First-principles data

Crystal & Symmetry & Method & Result & lab value \\
\hline
LiWO2 & R-3m & DFT-PBEsol & ρ 10.38 g/cc; mean NN distance 2.068 Å; a-axis length 2.754 Å; c-axis length 16.28 Å; mean distance d$_{avg}$ of the 6 nearest atoms from the W site 2.135 Å & - \\
hexagonal close-packed Ni & - & DFT-PBEsol & ρ 9.364 g/cc; mean NN distance 2.445 Å; a-axis length 2.445 Å; c-axis length 4.021 Å; shortest Ni–X distance (X any atom) 2.445 Å & a = 2.5, c = 4.09 Å (α, hcp); Ni (Fm-3m): density = 8.902 g/cm³ (99.95% pure) \\
trigonal Bi$_{2}$Mg$_{3}$ & - & DFT-PBEsol & ρ 5.924 g/cc; mean NN distance 2.955 Å; a-axis length 4.656 Å; c-axis length 7.328 Å; mean distance d$_{avg}$ of the 7 nearest atoms from the Bi site 3.018 Å & density = 5.95 g/cm³, a = 4.675, c = 7.416 Å (α (low-temperature), La2O3 type) \\
FeVN2 & R-3m & DFT-PBE & ρ 6.732 g/cc; mean NN distance 2.018 Å; a-axis length 2.952 Å; c-axis length 13.22 Å; mean distance d$_{avg}$ of the 6 nearest atoms from the Fe site 2.007 Å & - \\
In2GaScN4 & I-4 & DFT-PBEsol & ρ 5.913 g/cc; mean NN distance 2.028 Å; a-axis length 4.821 Å; c-axis length 9.675 Å; mean distance d$_{avg}$ of the 4 nearest atoms from the Sc site 2.083 Å & - \\
Fe-Co-Pt compound Fe$_{2}$CoPt & No. 47 & DFT-PBEsol & ρ 12.47 g/cc; mean NN distance 2.498 Å; a-axis length 2.638 Å; b 3.520 Å; c-axis length 5.246 Å; mean distance d$_{avg}$ of the 8 nearest atoms from the Pt site 2.610 Å & - \\
lead strontium ruthenium oxide PbSrRu$_{2}$O$_{6}$ & No. 44 & DFT-PBE & ρ 7.840 g/cc; mean NN distance 2.112 Å; a-axis length 5.597 Å; b 7.892 Å; c-axis length 5.687 Å; mean distance d$_{avg}$ of the 12 nearest atoms from the Pb site 2.821 Å & - \\
Mo3NbS8 & P-6m2 & PBE+D3(BJ) & ρ 5.021 g/cc; mean NN distance 2.415 Å; a-axis length 3.186 Å; c-axis length 23.97 Å; mean distance d$_{avg}$ of the 6 nearest atoms from the Nb site 2.441 Å & - \\
ordered Sn$_{2.25}$Ge$_{0.75}$O$_{4}$ & No. 21 & DFT-r2SCAN & ρ 6.015 g/cc; mean NN distance 1.981 Å; a-axis length 11.93 Å; b 12.07 Å; c-axis length 5.911 Å; mean distance d$_{avg}$ of the 6 nearest atoms from the Ge site 1.926 Å & - \\
titanium germanide TiGe$_{2}$ & No. 139 & DFT-PBEsol & ρ 6.393 g/cc; mean NN distance 2.751 Å; a-axis length 2.751 Å; c-axis length 13.26 Å; mean distance d$_{avg}$ of the 12 nearest atoms from the Ge site 2.941 Å & TiGe2 (TiSi2 type, Fddd): density = 6.69 g/cm³ (X-ray) \\
Fe-Co compound Fe$_{3}$Co$_{2}$ & No. 139 & DFT-PBEsol & ρ 8.626 g/cc; mean NN distance 2.423 Å; a-axis length 2.795 Å; c-axis length 14.06 Å; mean distance d$_{avg}$ of the 14 nearest atoms from the Co site 2.585 Å & - \\
magnesium zirconium oxide MgZrO$_{3}$ & No. 99 & PBE+D3(BJ) & ρ 3.812 g/cc; mean NN distance 2.010 Å; a-axis length 3.898 Å; c-axis length 4.688 Å; mean distance d$_{avg}$ of the 5 nearest atoms from the Zr site 2.035 Å & - \\
Mg$_{6}$S$_{4}$SeTe & No. 156 & DFT-PBEsol & ρ 2.691 g/cc; mean NN distance 2.482 Å; a-axis length 4.124 Å; c-axis length 20.14 Å; mean distance d$_{avg}$ of the 4 nearest atoms from the Mg site 2.528 Å & - \\
lead zinc sulfide PbZnS$_{2}$ & No. 166 & DFT-PBEsol & ρ 6.891 g/cc; mean NN distance 2.651 Å; a-axis length 3.818 Å; c-axis length 19.28 Å; mean distance d$_{avg}$ of the 6 nearest atoms from the Zn site 2.564 Å & - \\
body-centered tetragonal In & - & DFT-PBEsol & ρ 7.338 g/cc; a-axis length 4.016 Å; c-axis length 3.221 Å & density = 7.31 g/cm³ (face-centred tetragonal, 293 K), a = 3.253, c = 4.947 Å (In type, tI2, 298 K) \\
manganese zinc selenide MnZnSe$_{2}$ & No. 8 & DFT-PBEsol & ρ 5.054 g/cc; mean NN distance 2.438 Å; a-axis length 6.838 Å; b 4.019 Å; c-axis length 7.029 Å; conventional-cell β 108.8 deg & Zn0.5Mn0.5Se (alloy, wurtzite, P63mc): density = 4.7869 g/cm³ (X-ray density, X-ray diffraction) \\